When Lu substituting for Sc (5-fold site) in Sc5Te3 in P-31m, #162 (site fraction 1/30) is calculated with TM (remark: doubtful: it includes the strain energy of another functional's geometry), the energy of substitution is 0.1 eV.
We ran r2SCAN on Al substituting for Ga in KGaSb4 in Pnma, #62 (site fraction 1/8) and found that its energy of substitution is 0.0 eV.
When Cu substituting for Pd in MgRh2PdB in P2/m (1 in 6) is calculated with r2SCAN, the energy of substitution is 0.3 eV.
We ran HSE06 on Mo substituting for Ta in Zr2TaWC4 in P2/m, #10 (site fraction 1/4) and found that its energy of substitution is 1.7 eV.
When Sn substituting for Ga in LaIr2Ga2 in I4/mmm (1 in 10) is calculated with r2SCAN+SOC (remark: doubtful: it includes the strain energy of another functional's geometry), the energy of substitution is 0.6 eV.
We ran r2SCAN on Pt substituting for Hf (4-fold site) in Hf3Si2 in P4/mbm, #127 (site fraction 1/24) and found that its energy of substitution is 0.0 eV.
When Sr substituting for Ba in Ba2Au3SnSb4 in C222, #21 (site fraction 1/6) is calculated with PBEsol, the energy of substitution is 0.5 eV.
When B substituting for P in Zr4CuP in P4/mcc, #124 (site fraction 1/4) is calculated with PET-OMAD-S (machine-learned potential), the energy of substitution is 2.1 eV.